First-principles data

Compound, Space group, System, Method, Au–As nearest-neighbour bond length for charge -1 [Å], Displacement of Au from the lattice site in charge state -1 [Å], Au–As nearest-neighbour bond length for charge -2 [Å], Displacement of Au from the lattice site in charge state -2 [Å]
ordered AlSb₀.₅As₀.₅, "P4̄m2, No. 115", "Au substitutional on Al (Au_Al), chemically ordered alloy", DD-RSH-CAM, 2.54, 0.15, 2.53, 0.16